First-principles data

Task: estimate the ωB97M-V//ωB97X-D3(BJ) result for gaseous Cr(acac)3 (name: tris(acetylacetonato)chromium) (remark: spin-contaminated).
Answer: proportion of C 2p character in the vertically ionised molecular orbital 48 %, proportion of O 2p character in the vertically ionised molecular orbital 39 %, proportion of Cr 3d character in the vertically ionised molecular orbital 9 % and rms radius of the orbital vacated by ionization without geometry relaxation 1.9 Å

Q: What does rev-vdW-DF2//r2SCAN+rVV10 give for the reaction N-H* + SiH3(NiPr2) → N-SiH2(NiPr2)* + H2 (first ligand exchange) on β-Si3N4(0001) with 6.0 NH2 and 6.0 NH per nm² (1.50 nm² cell) (remark: not checked against measurements)?
A: The pre-reaction adsorption energy (negative = energetically favorable) is -0.49 eV, the overall reaction energy ΔE (isolated reactants → isolated products) is -0.90 eV, the reaction energy ΔE at the best site sampled, with reactants and products at infinite separation is -0.94 eV, the ΔE (separated reactants → adsorbed products, before desorption) is -0.99 eV and the desorption energy E_des of the gaseous product is 0.08 eV.

Q: What does rev-vdW-DF2 give for the elementary step CHCHC* + * → CCHC* + H* on Co(0001)?
A: The r(C···H) of the scissile bond in the transition structure is 1.72 Å, the abs(ν_imag) at the TS, rigid slab is 740 cm^-1, the total net Bader charge of the adsorbed species in the TS geometry is -1.00 e and the zero-point energy contribution to the forward activation barrier is -0.13 eV.

Task: estimate the LC-ωPBE-D3(BJ)/SMD//B3LYP-D4 with no outer waters result for the aqueous conversion of [Fe(CH5N)(H2O)5]³⁺ (octahedral, sextet, ligand bound by 1 amine N) to [Fe(CH5N)(H2O)6]³⁺ (pentagonal bipyramidal, sextet, ligand bound by 1 amine N) (balanced by liquid water; ligand, in any protonation state: methylamine) (remark: not checked against measurements).
Answer: standard free energy change ΔG° at 25 °C 46.8 kJ/mol

Q: What does PBE0-D3(BJ) on r2SCAN+rVV10 geometries give for the reaction Si-CH3 + HCl → Si-Cl + CH4 of one molecule with one Si-CH3 bond in hydrogenated a-SiCN containing 39 atom % H (Si36N22C28H54 supercell) (for one representative 1.86 Å Si–C bond, attacked Si coordinated by 2 N and 2 C, leaving C by 3 H and 1 Si, at 110°, 110° and 113° to the breaking bond) (remark: the glass is a bond-switching model; the highest of 2 saddles; a higher saddle may lie on the way)?
A: The calculated E_g(Γ) at the transition state is 5.56 eV.

Task: estimate the ωB97M-V without VV10//ωB97X-D3(BJ) result for gaseous PhCOOH (name: benzoic acid).
Answer: permanent dipole moment 2.05 D and static isotropic electronic polarizability α_iso 13.3 Å3

Q: What does r2SCAN ΔSCF on r2SCAN+rVV10 geometries give for a Cl atom (in Cl3Hf; bonded to Hf, and to La of the surface; accepting 2 H bonds from O; one of 2 alike) of the adsorbed product of the step O-H* + HfCl4 → O-HfCl3* + HCl on (0001) face of hexagonal-phase La2O3 after hydroxylation, with OH at an areal density of 10.0 nm⁻² (adsorption density 0.83 nm⁻²) (remark: not checked against measurements; one of several forms of this termination; the surface is metastable, as it has a lower form; the product may have lower forms; a little less sure, as it converged slowly)?
A: The Cl 2p3/2 BE shift (reference: Cl attached to Hf in HfCl4 vapor) is -3.79 eV and the screening contribution to the Cl 2p3/2 binding energy shift with respect to Cl bound to Hf in gaseous HfCl4 is -1.07 eV.

Q: What does optB88-vdW//rev-vdW-DF2 give for N2 adsorbed on Pt(111) (remark: the same calculation in rev-vdW-DF2 missed its lab check on binding energies)?
A: The G_ads (harmonic), 10 Pa, 200 °C is 0.81 eV, the G_ads (harmonic), 10 Pa, 300 °C is 1.02 eV and the G_ads (harmonic), 10 Pa, 400 °C is 1.24 eV.

Task: estimate the r2SCAN+rVV10 result for the reaction O-H* + GaMe3 → O-GaMe2* + CH4 (first ligand exchange) on Si(100)-(2×1) with one OH and one H per dimer, all OH on the same side of the dimer row (lateral cell area of 1.18 nm²).
Answer: formed Ga-O bond length in the final state (FS) 1.86 Å

Q: What does PBEsol + Kubo-Greenwood give for vacancies created by randomly removing Al atoms in tetragonal TiAl (space group P4/mmm, #123) (Al-site fraction 24%, overall site fraction 11.8/100, no phonons, direction-averaged) (remark: not checked against measurements; the lattice partly rebuilt itself on relaxing; a cell changed shape, which a film might not allow)?
A: The ρ_res is 188 uOhm cm and the residual resistivity per unit defect concentration is 16 μΩ cm per % of sites.

Q: What does scalar-relativistic PBE0 give for the F–La pair (neutral atoms, isolated) (lowest electronic state found, unrestricted calculation) (remark: unlike r2SCAN's)?
A: The N_α − N_β at R = 1 Å is 0.00 and the N_α − N_β at R = 1.1 Å is 0.00.

Q: What does transition-state theory on rev-vdW-DF2//r2SCAN+rVV10 give for HfCl4 adsorbed on a full inhibitor layer of ethanol (bound by EtOH → C2H5O* + ½ H2; 4.7 per nm²), less one molecule per cell, on bare (111) face of copper (1.48 nm² supercell, gas pressure 10 Pa) (remark: not checked against measurements; includes a rearrangement of the surface; the inhibitors move aside, over an unknown barrier; with estimated vibrations)?
A: The log10 θ_mol,eq (fractional, non-reactive) at 250 °C is 0.0.